Calculated properties

PW6B95-D3(BJ)//ωB97X-D3(BJ) run on gas-phase reaction Ru(EtCp)(dmpd) + Si(NH2)4 → Ru(dmpd)(NH2) + Si(NH2)3(cyclo[C(CH2CH3)CHCHCHCH]), second reactant: a molecular model of an amino group; surface modeled: silicon nitride; dmpd: 2,4-dimethylpentadienyl (remark: not checked against measurements) finished: reaction enthalpy at 298 K = 307.8 kJ/mol
r2SCAN-D4//ωB97X-D3(BJ) run on gas-phase ligand exchange Ti(N(CH3)2)2Cl2 + BH3 → TiH(N(CH3)2)Cl2 + BH2N(CH3)2 (remark: not checked against measurements) finished: reaction enthalpy at 298 K = -33.5 kJ/mol
ωB97M-V//ωB97X-D3(BJ) run on gas-phase abstraction Ru(Me-amd)2(CO)2 + CH3 → Ru(CH3NC(CH3)NCH2)(Me-amd)(CO)2 + CH4, Me-amd: N,N'-dimethylacetamidinate (remark: this method missed its lab check on transition metals' reaction enthalpies) finished: reaction enthalpy at 298 K = -85.0 kJ/mol, Gibbs energy of reaction at 100 °C and 1 bar = -79.6 kJ/mol, Gibbs energy of reaction at 200 °C and 1 bar = -79.0 kJ/mol, Gibbs energy of reaction at 300 °C and 1 bar = -78.5 kJ/mol, Gibbs energy of reaction at 400 °C and 1 bar = -78.1 kJ/mol
r2SCAN-D4//ωB97X-D3(BJ) run on gas-phase reaction Ti(CH₃)Cl₃ + HCOOH → Ti(HCOO)(CH₃)Cl₂ + HCl (remark: the same calculation in ωB97M-V missed its lab check on transition metals' reaction enthalpies) finished: reaction enthalpy at 298 K = 16.3 kJ/mol
PBE0-D3(BJ)//ωB97X-D3(BJ) run on the gas-phase ligand exchange Ti(N(CH3)2)2Cl2 + Al(CH3)3 → Ti(N(CH3)2)(CH3)Cl2 + Al(N(CH3)2)(CH3)2 (remark: not checked against measurements) finished: reaction enthalpy at 298 K = 29.9 kJ/mol
r2SCAN-D4//ωB97X-D3(BJ) run on the gas-phase oxidative addition MoHCp(CO)2 + SiH2Cl2 → MoH(SiH2Cl)CpCl(CO)2 (remark: the same calculation in ωB97M-V missed its lab check on transition metals' reaction enthalpies) finished: reaction enthalpy at 298 K = -103.3 kJ/mol
PBE0-D3(BJ)//ωB97X-D3(BJ) run on the gas-phase protolysis Al(CH3CH(CH3)O)(CH3)2 + CH3SH → Al(CH3S)(CH3)2 + CH3CH(CH3)OH finished: reaction enthalpy at 298 K = 25.4 kJ/mol
ωB97M-V//ωB97X-D3(BJ) run on gas-phase abstraction pathway from RhH(PF₃)₄ + NH₂ to Rh(PF₃)₄ + NH₃ (remark: this method missed its lab check on transition metals' reaction enthalpies) finished: reaction enthalpy at 298 K = -128.6 kJ/mol, Gibbs energy of reaction at 100 °C and 1 bar = -134.7 kJ/mol, Gibbs energy of reaction at 200 °C and 1 bar = -136.1 kJ/mol, Gibbs energy of reaction at 300 °C and 1 bar = -137.3 kJ/mol, Gibbs energy of reaction at 400 °C and 1 bar = -138.4 kJ/mol
ωB97M-V//ωB97X-D3(BJ) run on ligand redistribution HfH₂Cl₂(g) + SiH₄(g) → HfH₃Cl(g) + SiH₃Cl(g) (remark: not checked against measurements) finished: reaction enthalpy at 298 K = 129.8 kJ/mol, Gibbs energy of reaction at 100 °C and 1 bar = 126.1 kJ/mol, Gibbs energy of reaction at 200 °C and 1 bar = 124.8 kJ/mol, Gibbs energy of reaction at 300 °C and 1 bar = 123.5 kJ/mol, Gibbs energy of reaction at 400 °C and 1 bar = 122.0 kJ/mol
PBE0-D3(BJ)//ωB97X-D3(BJ) run on gas-phase protolysis PtH(CH3)(cod) + H2 → PtH2(cod) + CH4, cod: 1,5-cyclooctadiene (remark: the same calculation in ωB97M-V missed its lab check on transition metals' reaction enthalpies) finished: reaction enthalpy at 298 K = -58.4 kJ/mol
r2SCAN-D4//ωB97X-D3(BJ) run on gas-phase reaction SiHCl₂F + HF → SiCl₂F₂ + H₂ finished: reaction enthalpy at 298 K = -140.7 kJ/mol
r2SCAN-D4//ωB97X-D3(BJ) run on ligand redistribution HfH₂F₂(g) + SiH₄(g) → HfH₃F(g) + SiH₃F(g) (remark: not checked against measurements) finished: reaction enthalpy at 298 K = 126.0 kJ/mol
r2SCAN-D4//ωB97X-D3(BJ) run on the gas-phase protolysis Hf(CH3O)4 + CH3SH → Hf(CH3O)3(CH3S) + CH3OH (remark: the same calculation in ωB97M-V missed its lab check on transition metals' reaction enthalpies) finished: reaction enthalpy at 298 K = 45.0 kJ/mol
PBE0-D3(BJ)//ωB97X-D3(BJ) run on oxidative addition reaction PtCl₂(CO)₂ + GeH₄ → PtH(GeH₃)Cl₂(CO)₂ in the gas phase (remark: the same calculation in ωB97M-V missed its lab check on transition metals' reaction enthalpies) finished: reaction enthalpy at 298 K = 28.6 kJ/mol
ωB97M-V//ωB97X-D3(BJ) run on ligand redistribution RhCl(CO)₂(g) + In(CH₃)₃(g) → Rh(CH₃)(CO)₂(g) + In(CH₃)₂Cl(g) (remark: not checked against measurements) finished: reaction enthalpy at 298 K = -23.1 kJ/mol, Gibbs energy of reaction at 100 °C and 1 bar = -22.2 kJ/mol, Gibbs energy of reaction at 200 °C and 1 bar = -22.1 kJ/mol, Gibbs energy of reaction at 300 °C and 1 bar = -21.9 kJ/mol, Gibbs energy of reaction at 400 °C and 1 bar = -21.8 kJ/mol
r2SCAN-D4//ωB97X-D3(BJ) (ωB97X-V for some structures) run on gas-phase reaction Ru(cymene) + Si(OH)(NH2)3 → RuH(OSi(NH2)3)(cymene), second reactant: a molecular model of a silanol on nitride; surface modeled: silicon nitride; cymene: p-cymene (remark: not checked against measurements; the new group bends back onto the metal, which a surface may not allow) finished: reaction enthalpy at 298 K = -266.7 kJ/mol
ωB97M-V//ωB97X-D3(BJ) run on ligand redistribution NiHCl(g) + BH₃(g) → NiH₂(g) + BH₂Cl(g) (remark: not checked against measurements; a ground state's spin is unsure) finished: reaction enthalpy at 298 K = 48.4 kJ/mol, Gibbs energy of reaction at 100 °C and 1 bar = 47.7 kJ/mol, Gibbs energy of reaction at 200 °C and 1 bar = 47.6 kJ/mol, Gibbs energy of reaction at 300 °C and 1 bar = 47.5 kJ/mol, Gibbs energy of reaction at 400 °C and 1 bar = 47.4 kJ/mol
PW6B95-D3(BJ)//ωB97X-D3(BJ) run on gas-phase ligand exchange Ir(Me-amd)(CO)2 + AlH3 → IrH(CO)2 + AlH2(Me-amd), Me-amd: N,N'-dimethylacetamidinate (remark: not checked against measurements) finished: reaction enthalpy at 298 K = -28.5 kJ/mol
CCSD(T)//ωB97X-D3(BJ) run on gas-phase reaction RuH₃F₂ + H₂ → RuH₄F + HF (remark: the same calculation in ωB97M-V missed its lab check on transition metals' reaction enthalpies) finished: reaction enthalpy at 298 K = -34.2 kJ/mol
r2SCAN-D4//ωB97X-D3(BJ) run on ligand redistribution ScHCl₂(g) + BH₃(g) → ScH₂Cl(g) + BH₂Cl(g) (remark: not checked against measurements) finished: reaction enthalpy at 298 K = 132.0 kJ/mol
CCSD(T)//ωB97X-D3(BJ) run on the gas-phase protolysis Ta(OH)3Br2 + H2O → Ta(OH)4Br + HBr (remark: the same calculation in ωB97M-V missed its lab check on transition metals' reaction enthalpies) finished: reaction enthalpy at 298 K = 7.3 kJ/mol
PW6B95-D3(BJ)//ωB97X-D3(BJ) run on ligand redistribution SiH₂I₂(g) + Al(C₂H₅)₃(g) → SiH₂ICH₂CH₃(g) + Al(C₂H₅)₂I(g) (remark: not checked against measurements) finished: reaction enthalpy at 298 K = -102.5 kJ/mol
PW6B95-D3(BJ)//ωB97X-D3(BJ) run on gas-phase reaction InHCl₂ + H₂ → InH₂Cl + HCl finished: reaction enthalpy at 298 K = 98.4 kJ/mol
r2SCAN-D4//ωB97X-D3(BJ) run on gas-phase reaction of MoBr₄ with HN(CH₃)₂ to form Mo(N(CH₃)₂)Br₃ by proton transfer and HBr elimination (remark: the same calculation in ωB97M-V missed its lab check on transition metals' reaction enthalpies) finished: reaction enthalpy at 298 K = 18.4 kJ/mol
r2SCAN-D4//ωB97X-D3(BJ) run on the gas-phase protolysis TaH3Cp2 + N2H4 → TaH3(NH2NH)Cp + CpH (remark: the same calculation in ωB97M-V missed its lab check on transition metals' reaction enthalpies) finished: reaction enthalpy at 298 K = 80.0 kJ/mol
PBE0-D3(BJ)//ωB97X-D3(BJ) run on the gas-phase ligand exchange WOF4 + SiH2Cl2 → WH(O)F3 + SiHCl2F (remark: not checked against measurements) finished: reaction enthalpy at 298 K = -7.2 kJ/mol
ωB97M-V//ωB97X-D3(BJ) run on gas-phase reaction of MoF₅ with (CH₃)₂NNH₂ to form Mo(CH₃N(CH₃)NH)F₄ by proton transfer and HF elimination (remark: this method missed its lab check on transition metals' reaction enthalpies) finished: reaction enthalpy at 298 K = -62.6 kJ/mol, Gibbs energy of reaction at 100 °C and 1 bar = -45.3 kJ/mol, Gibbs energy of reaction at 200 °C and 1 bar = -41.2 kJ/mol, Gibbs energy of reaction at 300 °C and 1 bar = -37.5 kJ/mol, Gibbs energy of reaction at 400 °C and 1 bar = -33.9 kJ/mol
r2SCAN-D4//ωB97X-D3(BJ) run on gas-phase reaction of Ru(CH₂CHCH₂)₂(cod) with Si₂H₆ giving Ru(CH₂CHCH₂)(SiH₃)(cod) and SiH₃CH₂CHCH₂, cod: 1,5-cyclooctadiene (remark: not checked against measurements) finished: reaction enthalpy at 298 K = 21.2 kJ/mol
PBE0-D3(BJ)//ωB97X-D3(BJ) run on the gas-phase oxidative addition Ru(PF3)4 + CH4 → RuH(CH3)(PF3)4 (remark: the same calculation in ωB97M-V missed its lab check on transition metals' reaction enthalpies) finished: reaction enthalpy at 298 K = -68.4 kJ/mol
ωB97M-V//ωB97X-D3(BJ) run on the gas-phase protolysis Ni(tmeda)Cl2 + CH3CH(CH3)OH → Ni(CH3CH(CH3)O)(tmeda)Cl + HCl, tmeda: tetramethylethylenediamine (remark: this method missed its lab check on transition metals' reaction enthalpies) finished: reaction enthalpy at 298 K = 94.8 kJ/mol, Gibbs energy of reaction at 100 °C and 1 bar = 109.8 kJ/mol, Gibbs energy of reaction at 200 °C and 1 bar = 114.5 kJ/mol, Gibbs energy of reaction at 300 °C and 1 bar = 119.2 kJ/mol, Gibbs energy of reaction at 400 °C and 1 bar = 124.0 kJ/mol
ωB97M-V//ωB97X-D3(BJ) run on gas-phase reaction PtH(CH₃)(CO)₂ + H₂ → PtH₂(CO)₂ + CH₄ (remark: this method missed its lab check on transition metals' reaction enthalpies) finished: reaction enthalpy at 298 K = -68.2 kJ/mol, Gibbs energy of reaction at 100 °C and 1 bar = -73.4 kJ/mol, Gibbs energy of reaction at 200 °C and 1 bar = -74.8 kJ/mol, Gibbs energy of reaction at 300 °C and 1 bar = -75.9 kJ/mol, Gibbs energy of reaction at 400 °C and 1 bar = -76.8 kJ/mol
ωB97M-V//ωB97X-D3(BJ) run on gas-phase reaction of In(CH₃)₃ with CH₃C(O)OH to form In(CH₃C(O)O)(CH₃)₂ by proton transfer and CH₄ elimination finished: reaction enthalpy at 298 K = -161.1 kJ/mol, Gibbs energy of reaction at 100 °C and 1 bar = -144.8 kJ/mol, Gibbs energy of reaction at 200 °C and 1 bar = -140.3 kJ/mol, Gibbs energy of reaction at 300 °C and 1 bar = -135.7 kJ/mol, Gibbs energy of reaction at 400 °C and 1 bar = -131.0 kJ/mol